hydroxylated (101) face of α-cristobalite SiO2 with 4.9 OH nm⁻² present as single silanols, band of the O-H stretch of OH bonded to Si (one mode per cell) at the reacting site after the step Mo(CO)6 → Mo(CO)5* + CO, 1.6 nm² surface cell by r2SCAN+rVV10 (remark: not checked against measurements; the product may have lower forms) => IR intensity per cell with the field normal to the surface 44 km/mol
Si(111):Cl with one Cl on every atop site, band of the Si-Cl stretch of Cl bonded to Si (mixed with the motion of the slab's own bonds; one mode per cell), 1.2 nm² surface cell by rev-vdW-DF2 (remark: not checked against measurements) => IR intensity per cell with the field normal to the surface 69 km/mol
β-Si3N4(0001) with 6.0 NH2 and 6.0 NH per nm², band of the twist of CH2 bonded to C and N (3 modes per cell) at the reacting site after the step N-H* + Hf(NEtMe)4 → N-Hf(NEtMe)3* + HNEtMe, 1.5 nm² cell by GGA-PBEsol (remark: not checked against measurements; the product may have lower forms; rough, from few k-points) => per-cell infrared absorption intensity summed over x and y in the surface plane 15 km/mol
hydroxylated m-HfO2(-111) (2.3 terminal OH and 2.3 μ-OH per nm²), band of the skeletal bend at Si bonded to two C, N and O (mixed with the Hf-O stretch of O bonded to Hf and Si; the higher in wavenumber of 2 such; one mode per cell) at the reacting site after the step O-H* + SiMe2(NMe2)2 → O-SiMe2(NMe2)* + HNMe2, 1.3 nm² surface cell by GGA-PBEsol (remark: not checked against measurements; the product may have lower forms; less sure, as it couples to atoms that were held; rough, from few k-points) => per-cell infrared absorption intensity summed over x and y in the surface plane 11 km/mol
Ge(100)-(2×1), with one H on each dimer atom, band of the Ge-H stretch of GeH bonded to three Ge (one mode per cell) at the reacting site before the step Ge-H* + HfCl4 → Ge-Cl* + HfHCl3, 1.3 nm² cell by GGA-PBEsol (remark: not checked against measurements; rough, from few k-points) => per-cell infrared absorption intensity summed over x and y in the surface plane 38 km/mol
4H-SiC(0001):OH (1 OH per top Si), band of the bend of OH bonded to Si (the higher in wavenumber of 2 such; one mode per cell), 1.0 nm² surface cell by r2SCAN+rVV10 (remark: not checked against measurements; an idealized termination) => IR intensity per cell with the field normal to the surface 400 km/mol
GaN(0001), with NH2 on three in four of the top Ga atoms and NH3 on the rest, band of the torsion of NH2 bonded to Ga (the 3rd highest in wavenumber of 4 such; 3 modes per cell), 1.0 nm² cell by rev-vdW-DF2 (remark: not checked against measurements; the slab has an unscreened polarization field) => IR intensity per cell with the field normal to the surface 1.6 km/mol
hydroxylated α-Al2O3(0001) (5.1 terminal OH/nm², 5.1 bridging OH/nm²), band of the bend of OH bonded to three Al (the lower in wavenumber of 2 such; 7 modes per cell), 1.4 nm² surface cell by r2SCAN+rVV10 (remark: not checked against measurements) => IR intensity per cell with the field normal to the surface 20 km/mol